rev-vdW-DF2 run on atomic F on the Al/Ru-terminated RuAl(110) surface, the most weakly bound atom of an adsorbed layer of 10.5 F atoms/nm² (8 per cell), with the others left on the surface, most stable site (remark: metastable, as a structure with a displaced host atom lies over 1 eV lower) finished: vibrational wavenumber of F in the frozen host (lowest of its three modes) = 97 1/cm, middle of the three vibrational frequencies of F (host atoms fixed) = 279 1/cm, F local vibrational mode (LVM) frequency, highest of three, host frozen = 385 1/cm